Simulation summary

TaN in Fm-3m, in tension along [111], other stresses relaxed
functional: DFT-r2SCAN
remark: in r2SCAN the structure is unstable, or nearly so, even before it's strained
distance between the Ta-N neighbours that the load stretches most (at 27.5% tensile strain): 2.317 Å
distance between the Ta-N neighbours that the load stretches most (at 30% tensile strain): 2.337 Å
distance between the Ta-N neighbours that the load stretches most (at 32.5% tensile strain): 2.356 Å
distance between the Ta-N neighbours that the load stretches most (at 35% tensile strain): 2.377 Å
distance between the Ta-N neighbours that the load stretches most (at 37.5% tensile strain): 2.399 Å
distance between the Ta-N neighbours that the load stretches most (at 40% tensile strain): 2.422 Å